Computed values

compound & system & theory & remark & activation energy of the vacancy hop relative to Zr's own (barrier difference less binding) [eV] \\
\hline
zinc in place of an zirconium atom in amorphous Ni$_{50}$Zr$_{50}$ & avg. over sites & RPBE on r2SCAN geometries & the same calculation in r2SCAN missed its lab check; a learned potential made the glass; only 1 site gave a value; sites were chosen for an easy hop of the host's atom & 0.26 \\
magnesium in place of an zirconium atom in amorphous Ru$_{50}$Zr$_{50}$ & avg. over sites & PBEsol on r2SCAN geometries & the same calculation in r2SCAN missed its lab check; a learned potential made the glass; only 1 site gave a value; sites were chosen for an easy hop of the host's atom & -0.10 \\
tin in place of an zirconium atom in amorphous Ni$_{50}$Zr$_{50}$ & avg. over sites & DFT-r2SCAN & this method missed its lab check; a learned potential made the glass; only 2 sites gave a value; sites were chosen for an easy hop of the host's atom & 0.13 \\
tin in place of an zirconium atom in amorphous Zr$_{41}$Si$_{11}$N$_{48}$ & avg. over sites & RPBE on r2SCAN geometries & not checked against measurements; a learned potential made the glass; some hops differ from the host atom's; some hops end in hardly any well; sites were chosen for an easy hop of the host's atom & -1.40 \\